Computed values

- InGaZnO$_{4}$ with an amorphous structure, In atom (with a share of the trapped electrons; neighbours O at 2.08, 2.11, 2.12 and 2.63 Å; nearest metal In at 2.68 Å; 3.21 Å from the defect) at interstitial H (charge -1; as a hydroxyl; nearest metals Ga at 2.5 Å, Zn at 2.7 Å, In at 3.0 Å, In at 3.2 Å and Zn at 3.6 Å): LAK ΔSCF on r2SCAN geometries (remark: not checked against measurements; a learned potential made the glass; metals trap two of the electrons, and in HSE06 such forms are almost never as stable as charge +1; includes a lasting rearrangement of the glass; without the cell's charged background, about 0.2 eV higher per unit of positive charge) core-level In 3d binding-energy shift (relative to its element's mean in the defect-free film) -0.43 eV
- electron-impact ion-pair formation from gas-phase SnFCl$_{2}$ giving SnCl$_{2}$⁺ and F⁻: PBE0-D3(BJ)//ωB97X-D3(BJ) (remark: not checked against measurements) thermochemical threshold energy at 0 K 9.46 eV
- hafnia in P2$_{1}$/c, baddeleyite structure, axes a < b < c, β = 100°, in biaxial tension in (001), equal strains in the plane, free along its normal: r2SCAN strain energy (at 0.8% biaxial strain) 2.0 meV/atom, strain energy (at 2% biaxial strain) 12.4 meV/atom, strain energy (at 4% biaxial strain) 47.8 meV/atom, strain energy (at 5% biaxial strain) 72.9 meV/atom, strain energy (at 5.5% biaxial strain) 86.9 meV/atom, strain energy (at 5.7% biaxial strain) 93.0 meV/atom
- fourth transition state in the aqueous cleavage of the Si-N bond of Si(OH)2F-NHSiH3 (a cluster model of silicon nitride) by F⁻, 3 further explicit waters, etchant at 1 mol/L, associative path; at this point: Si-N breaks: B3LYP-D4/C-PCM Si-N distance (bond to the leaving group) 2.339 Å, magnitude of the imaginary frequency 182 cm-1
- an interstitial O2 molecule in amorphous In-Zn oxide (In:Zn = 1:1), mean over sites beside voids: HSE06 (relaxed in HSE06) (remark: a learned potential made the glass; not checked against measurements, and a related check on crystals missed; the sites that gave a value needn't be typical) effective correlation energy U 0.31 eV
- In-Ga-Zn oxide (amorphous, 1:2:1 metal atomic ratio), O atom (bonded to 1 In, 1 Ga and 1 Zn; to 2 In, 1 Ga and 1 Zn without the defect; 3.72 Å from the defect) at an O vacancy holding one H (charge +1; as H on metal; the missing O was bonded to 1 In and 2 Ga; nearest metals Ga at 1.9 Å, In at 2.0 Å, Ga at 2.9 Å, In at 3.1 Å and Zn at 3.3 Å): LAK on r2SCAN geometries (remark: such values missed their lab check; a learned potential made the glass; includes a lasting rearrangement of the glass; the sign means little, as η is near 1) quadrupole coupling C_Q of ¹⁷O -2.47 MHz
- the gas-phase insertion Al(CH3CH(CH3)O)(CH3)2 + SiH2 → Al(CH3CH(CH3)O)(SiH2CH3)(CH3): ωB97M-V//ωB97X-D3(BJ) reaction enthalpy at 298 K -209.3 kJ/mol, Gibbs energy of reaction at 100 °C and 1 bar -146.1 kJ/mol, Gibbs energy of reaction at 200 °C and 1 bar -128.9 kJ/mol, Gibbs energy of reaction at 300 °C and 1 bar -111.8 kJ/mol, Gibbs energy of reaction at 400 °C and 1 bar -94.8 kJ/mol
- reaction TaCp(CO)4* → TaCp(CO)3* + CO* on Al-terminated Al3Ta(110): rev-vdW-DF2 Ta-C distance in the transition state (breaking bond) 3.09 Å, magnitude of the transition state's imaginary frequency (rigid slab) 33 cm-1, net Bader charge on the adsorbate in the transition state -3.06 e, zero-point correction to the forward barrier 0.00 eV
- amorphous In-Ga-Zn oxide (In:Ga:Zn = 1:1:2), 36 Zn atoms, defect-free, quenched sample 2: r2SCAN (remark: not checked against measurements; a learned potential made the glass) standard deviation over atoms of the initial-state Zn 1s shift 0.33 eV, lowest initial-state Zn 1s binding-energy shift (relative to their mean) -0.53 eV, highest initial-state Zn 1s binding-energy shift (relative to their mean) 0.79 eV
- gas-phase dissociative ionization e⁻ + C6HF5 → C6HF4⁺ (SMILES Fc1[c]cc(F)c(F)c1F) + F + 2 e⁻, parent molecule: pentafluorobenzene: B2GP-PLYP-D3(BJ)//ωB97X-D3(BJ) (remark: this method's mean absolute error is over its lab check's limit) thermochemical threshold energy at 0 K 14.80 eV
- Ir(CH$_{2}$CHCH$_{2}$)$_{2}$* → Ir(CH$_{2}$CHCH$_{2}$)(CH$_{2}$CHCH)* + H* on Ir(111): harmonic transition-state theory on optB88-vdW//rev-vdW-DF2 (remark: the same calculation in rev-vdW-DF2 missed its lab check on barriers; the barrier may be far too high, as the path may not begin at the reactant's lowest pose) log10 of the forward rate constant in s⁻¹ (200 °C) 6.1, log10 of the forward rate constant in s⁻¹ (300 °C) 7.3, log10 of the forward rate constant in s⁻¹ (400 °C) 8.2, log10 of the backward rate constant in s⁻¹ (300 °C, per site at unit coverages) 3.8
- 4H-silicon carbide, oxygen interstitial defect paired with carbon-site oxygen, 4H polytype, charge 0, C1 but nearly Cs symmetry, local vibrational mode: the 3rd highest of 3, mostly of atoms other than the defect's O and O, in a phonon gap: r2SCAN (remark: its lab check passed, but had no case like this) isotope shift of the harmonic wavenumber (¹⁸O in place of ¹⁶O at both of the defect's O) -0.7 cm-1
- a-Ga-Zn-O (cation ratio Ga:Zn = 1:2), nearest metal to an H on metal at an O vacancy holding one H (charge +1): HSE06 ΔSCF on r2SCAN geometries (remark: not checked against measurements; a learned potential made the glass; some sites include a lasting rearrangement of the glass) scatter (1σ) of the core-level Ga 2p binding-energy shift (over 4 sites where that is Ga) 0.12 eV
- clean Cu(111), reaction PhCOOH → C7H5O2* + H* (by C-H scission; PhCOOH = benzoic acid), 0.88 nm² cell: r2SCAN+rVV10 (remark: this method missed its lab check on barriers) activation barrier (from the adsorbed state) 1.62 eV, transition-state energy (relative to the separated reactants) 0.62 eV
- amorphous indium gallium tin oxide (In:Ga:Sn = 4:1:1 in atomic ratio) with interstitial hydrogen, charge -1, with H bonded to In at 1.80 Å, In at 1.89 Å, and 2.43 Å from the nearest O: r2SCAN (remark: a learned potential made the glass; this method's wavenumbers just missed their lab check) highest harmonic wavenumber of H 1697 cm-1, Bader charge of H -0.41 e
- NiF2(110), reaction Ni(CH3)* + F* + Al(CH3)3(g) → Ni(CH3)2* + AlF(CH3)2(g) at a top Ni atom (originally bonded to 5 F), 1.20 nm² cell: r2SCAN+rVV10 (remark: not checked against measurements; includes a rearrangement of the surface) reaction energy of the ligand's uptake 0.09 eV